Simulation summary

Calculations on MnAg [Pm-3m] with LDA (remark: not the ground state) yield a bulk modulus of 118 GPa.
With MACE-MPA-0 (machine-learned potential), we obtain for Ga5InP2As4 [R3] a bulk modulus of 66 GPa.
Calculations on SnSi5Ge6 [P3m1] with PET-MAD-S 1.6 (machine-learned potential) yield a bulk modulus of 73 GPa.
Calculations on SrI2 [Fm-3m] with PBE yield a bulk modulus of 22 GPa.
With MACE-MPA-0 (machine-learned potential), we obtain for HfNb3O8 [R-3m] a bulk modulus of 280 GPa.
With PET-OMat-S (machine-learned potential), we obtain for CoRu2O4 [Fd-3m] a bulk modulus of 169 GPa.
Calculations on CsBr [Pm-3m] (in the CsCl lattice) with SevenNet-0 (machine-learned potential) yield a bulk modulus of 24 GPa. Experiment gives unstrained CsBr (CsCl structure, Pm-3m) a bulk modulus of 15.9 GPa (298 K, adiabatic).
Calculations on GeSi7 [Pm] (in the PbSi7 lattice) with PET-OMAD-S (machine-learned potential) yield a bulk modulus of 60 GPa.
With PBE, we obtain for Rh a bulk modulus of 257 GPa. Measurements on it find a bulk modulus of 270.4 GPa (298 K, isothermal).
Calculations on TaWGa6 [C2/m] with SevenNet-l3i5 (machine-learned potential) yield a bulk modulus of 139 GPa.
Calculations on VMoZn6 [P4/mmm] with PET-MAD-S 1.6 (machine-learned potential) yield a bulk modulus of 134 GPa.
With PBE, we obtain for MgSnN2 [P3m1] (in the MgGeN2 lattice) a bulk modulus of 221 GPa.